Calculated properties

compound, system, functional, remark, result
"H/Si(110) surface, H-covered everywhere but the reaction site", "reaction SiH3Cl(g) → SiH2Cl* + H* (dissociative adsorption) at two bonded surface atoms (bare Si and bare Si), 1.25 nm² surface cell", transition-state theory on HSE06-D3(BJ)//r2SCAN+rVV10, r2SCAN+rVV10 missed its lab check on barriers, log10 of the rate constant in s⁻¹ from the adsorbed state at 800 °C 11.1; log10 of the rate constant in s⁻¹ from the adsorbed state at 1000 °C 11.3
amorphous SiO2 with 4.1 OH per nm², "etch step (*O)Si(OH)3 + H2O(g) + H2O(g) → *OH + H2O(g) + Si(OH)4(g) (H2O breaking the last Si-O back bond, with a second H2O as the proton's relay; once the site has reacted with 2 H2O), at the Si that starts bonded to O at 1.61, O at 1.61, O at 1.63 and O at 1.65 Å, whose 1.63 Å bond breaks, 1.45 nm² cell", transition-state theory on r2SCAN+rVV10, "this method missed its lab check on barriers; a higher saddle may lie on the way; one patch of a glass that a learned potential made; one site of one small amorphous model; the products lie above the transition state; the surface is metastable, as it has a lower form", log10 of the rate constant in s⁻¹ for reaction from the adsorbed state at 25 °C -14.9; log10 of the rate constant in s⁻¹ for reaction from the adsorbed state at 250 °C -4.2; log10 of the rate constant in s⁻¹ for reaction from the adsorbed state at 600 °C 1.4
Cl-passivated Si(001)-(2×1), "reaction GeCl2(g) + Cl* → GeCl3* (insertion in a surface bond) at a surface Ge atom next to Ge, 2.36 nm² surface cell", transition-state theory on HSE06-D3(BJ)//r2SCAN+rVV10, not checked against measurements, log10 of the rate constant in s⁻¹ from the adsorbed state at 800 °C 8.6; log10 of the rate constant in s⁻¹ from the adsorbed state at 1000 °C 9.1